Computed values

* KLiH₂S₂ (space group P4̄m2, no. 115), at 4 GPa: PBEsol relative volume change -18.14 %
* B2 VMn, +1.8% shear strain between [001] and [110]: AM05 (remark: doubtful) density of states within about 0.2 eV of the Fermi energy 0.365 states/eV per atom
* LiNiPtO₄ (space group Pmc2₁, no. 26): PBE+U magnetization M 0.15 Bohr magnetons per atom
* HfSSe, atomically thin sheet: HSE06+SOC (remark: doubtful) ionization potential (IP) 6.17 eV